DFT results

At the GGA-PBEsol level, a (001)-oriented surface of monoclinic TiGe2O6 [C2/c, No. 15] (5.2 Å film) (remark: doubtful: the result may have an error that comes from the set-up or the analysis) shows an ionization energy of 7.6 eV.